Calculated properties

amorphous SiO2 with 4.1 Si-CH3 per nm², C atom (in C6H10; bonded to 2 C, and to Si of the surface) of reacted 3-hexyne (turned into C7H13 (with CH3 from the slab, on Si)), coverage 0.69 per nm²; HSE06 ΔSCF on r2SCAN+rVV10 geometries (remark: not checked against measurements; one small patch, and a learned potential made the glass; other products may be lower); core-level C 1s binding-energy shift (relative to C bonded to 2 C in gaseous hexyne): -1.24 eV